{"formula": "(101) surface of α-cristobalite SiO2 with a single-silanol density of 4.9 nm⁻²", "case": "C atom (in C4H10BO2; bonded to 3 H and C; one of 2 alike) of the adsorbed product of the step O-H* + B(OEt)3 → O-B(OEt)2* + EtOH, adsorption density 0.61 nm⁻²", "xc": "HSE06 ΔSCF on r²SCAN+rVV10 geometries", "remark": "its lab check passed, but had no case like this; the product may have lower forms", "C 1s BE (vs. E_vac of the adsorbate-free surface, one-point calibration to experiment) [eV]": 290.32}
{"formula": "hydroxyl-covered monoclinic HfO2(001) with a bridging OH density of 7.6 × 10¹⁴ cm⁻²", "case": "C atom (in C8H24N4Ta; bonded to 3 H and N; one of 8 alike) of the adsorbed product of the step O-H* + Ta(NMe2)5 → O-Ta(NMe2)4* + HNMe2, adsorption density 0.95 nm⁻²", "xc": "HSE06 ΔSCF on r²SCAN+rVV10 geometries", "remark": "its lab check passed, but had no case like this; the product may have lower forms", "C 1s BE (vs. E_vac of the adsorbate-free surface, one-point calibration to experiment) [eV]": 290.52}